KNaCu6S4 (P-3m1) by an optimally tuned hybrid (PBE-based, with a spin-orbit correction) => min. direct gap minus Eg (optimally tuned hybrid DFT) 0.00 eV
GeO2 (P-31m) by HSE06 => net spin moment 0.0 μB per atom